Q: What does DFT-r2SCAN give for an O atom (bonded to 3 In and 1 Zn at 2.04 to 2.24 Å) in indium zinc oxide (amorphous, 2 In per 1 Zn) (defect-free, quenched sample 3) (remark: such values missed their lab check; a learned potential made the glass)?
A: The ¹⁷O quadrupolar coupling constant C_Q is -1.31 MHz and the asymmetry parameter η of the electric field gradient tensor is 0.54.

Task: estimate the rev-vdW-DF2//r2SCAN+rVV10 result for initially bare GaAs(110), after adsorbing 11.8 Br per nm² (1.35 nm² cell) (remark: a rebuilt layer, which a real surface needn't reach; r2SCAN+rVV10 missed its lab check on level shifts).
Answer: E_vac(modified) − E_vac(unmodified), each relative to the potential deep in the slab 0.75 eV

Q: What does HSE06 at r2SCAN's lattice give for a N-for-O substitution complexed with a N-for-O substitution in rhombohedral lanthanum aluminate (charge +4, C1 symmetry, local vibrational mode: the only one, mainly a stretch of N-N) (remark: its lab check passed, but had no case like this; the structure may be metastable in r2SCAN)?
A: The ω_harm is 2402 cm-1.

Task: estimate the DFT-HSE06 result for N substituting for O near the interface of SiO2 on Si3N4 (0.3 Å into the amorphous Si3N4 from interface 2, at a site bonded to 2 Si) (remark: one site in one model).
Answer: total spin magnetization in charge state 0 1 Bohr magnetons, shortest interatomic distance from the N atom to a bonded neighbour, Si, charge state 0 1.687 Å, IAO charge of the N atom, charge state 0 -0.83 e and Hirshfeld spin population of the most spin-polarized atom, N, charge state 0 0.69 Bohr magnetons

Task: estimate the r2SCAN+rVV10 result for a single V adatom on the Cu(111) surface.
Answer: dTS(ad–Cu), shortest, lowest-barrier hop 2.43 Å, adatom height at the transition state of the easiest hop, relative to the clean surface's outermost atom 1.96 Å, Bader charge in the transition state (TS) of the easiest hop 0.73 e and magnitude of the Hirshfeld atomic spin population N↑ − N↓ of the adatom at the easiest hop's saddle point 3.27 Bohr magnetons

Q: What does RPBE//rev-vdW-DF2 give for MoOBr3 adsorbed on the Si-terminated Mo5Si3(110) surface (remark: the same calculation in rev-vdW-DF2 missed its lab check)?
A: The adsorption energy (negative values indicate binding) is -1.78 eV and the formation energy (reference phases: Mo(s), HBr(g), H2O(g), H2(g)) is -2.70 eV.

Q: What does r2SCAN ΔSCF on r2SCAN+rVV10 geometries give for an S atom (bonded to H and C, and to Ta of the surface) of intact adsorbed EtSH on a-Ta2O5 functionalized with OH at 4.7 groups/nm² (coverage 0.79 per nm²) (remark: not checked against measurements; one small patch, and a learned potential made the glass; the surface is metastable, as it has a lower form)?
A: The ΔEB(S 2p3/2) relative to S bound to H and C in C₂H₅SH(g) is -0.67 eV, the initial-state part of the S 2p3/2 shift (relative to S bonded to H and C in gaseous EtSH) is 0.88 eV and the final-state (screening) part of the S 2p3/2 shift (relative to S bonded to H and C in gaseous EtSH) is -1.55 eV.

Q: What does r2SCAN+rVV10 give for the reaction SiH3(NiPr2) → SiH3* + NiPr2* (dissociative adsorption) on bare Ge(100), with buckled dimers (p(2×2)) (1.28 nm² cell)?
A: The ZPE contribution to the surface reaction barrier Ea, referenced to the adsorbed reactant is -0.02 eV, the ΔE_ZPE of the TS with respect to the separated reactants is -0.02 eV, the ΔE_ZPE of adsorption, prior to reaction is 0.00 eV and the zero-point vibrational energy (ZPVE) correction to the reaction energy of the product relative to the separated reactants is -0.04 eV.